r2SCAN meta-GGA run on CaNiBN in P4/nmm finished: density = 4.40 g/cm³, energy above competing phases = -59 meV/atom, cohesive energy = 5.41 eV/atom, states at Fermi level = 0.12 per eV per atom; vs measured: density 4.309 g/cm³ (tetragonal, from X-ray cell)
HSE06 hybrid DFT run on monoclinic SiC6P2H18Cl4 in P2_1/c finished: calculated least direct gap = 5.55 eV
r2SCAN meta-GGA run on tetragonal Ti4NbSiSb2(100) slab in I4/mcm finished: work function = 4.2 eV
HSE06 hybrid DFT run on triclinic Ag2HgSnTe2S2 in P1 finished: calculated least direct gap = 0.77 eV, calculated band gap with spin-orbit coupling = 0.68 eV
r2SCAN meta-GGA run on cubic Y3GaC(221) slab in Pm-3m finished: surface energy = 1.5 J/m2
r2SCAN+U run on orthorhombic MgMnSiO4 in Pnma finished: calculated least direct gap = 3.65 eV
r2SCAN meta-GGA run on Mo6Fe7 mu phase(0001) slab (remark: on the Mo side of (0001), next to Fe and Mo) finished: energy of H2's fragments side by side in r2SCAN = -1.55 eV
r2SCAN meta-GGA run on orthorhombic Ca2MoO4 in Pbca finished: volume = 13 Å³/atom
r2SCAN+rVV10 run on InGaAsP in Pmm2 finished: bulk modulus = 72 GPa
r2SCAN meta-GGA run on cubic AgS2 in Pa-3 finished: volume = 20 Å³/atom
r2SCAN+rVV10 run on monoclinic BiRuSe in P2_1/c finished: volume = 21 Å³/atom
r2SCAN meta-GGA run on orthorhombic RbSr2BiO5 in Immm, neutral V_{Bi} defect, in the bismuth-rich limit finished: formation energy = 6.9 eV
DFT (PBEsol) run on monoclinic Sn5Se7 in C2/m finished: formation energy = -0.4 eV/atom
r2SCAN meta-GGA run on tetragonal Hf4TaRu5(105) slab in P4/mmm finished: surface energy = 2.4 J/m2
r2SCAN meta-GGA run on triclinic CoNi7Si8 in P-1, Cl_{i} defect finished: volume that one added Cl atom takes up = 25.1 Å³, change of the cell's net moment with one Cl atom added = 0.00 μB
the study of adsorption in HSE06+D4 (starting from r2SCAN+rVV10's structures) run on SrLa2Se4 in I-42d, (100) surface finished: adsorption energy of CO by HSE06+D4 = -0.50 eV